Calculated properties

Task: estimate the r2SCAN result for Lu6Se5 (space group No. 12).
Answer: N(E) within ~0.4 eV of EF 0.521 states/eV per atom, Hill shear modulus 38.47 GPa, E_Hill 99.49 GPa, VRH Poisson's ratio 0.293, longitudinal wave velocity of the polycrystalline aggregate 3.741 km/s and vt (polycrystal) 2.025 km/s